First-principles data

## AlZn₂Zr₂ (#139)
DFT-r2SCAN results
shear modulus of elasticity: 54 GPa
E: 138 GPa

## ZrNbGa6 (P4/mmm)
DFT-r2SCAN results
shear modulus of elasticity: 95 GPa
E: 225 GPa

## BiPbTl (#44)
DFT-r2SCAN results
shear modulus of elasticity: 10 GPa
E: 27 GPa

## Hf₆CN₅ (#12)
DFT-r2SCAN results
shear modulus of elasticity: 177 GPa
E: 436 GPa

## Ni9SnSi2 (P4/mmm)
DFT-r2SCAN results
shear modulus of elasticity: 103 GPa
E: 267 GPa

## Ga₂Sr₃O₆ (#139)
DFT-r2SCAN results
shear modulus of elasticity: 61 GPa
E: 158 GPa

## LuNi2B2C (I4/mmm)
DFT-r2SCAN results
shear modulus of elasticity: 84 GPa
E: 221 GPa

## W₂B (#140)
DFT-r2SCAN results
shear modulus of elasticity: 171 GPa
E: 442 GPa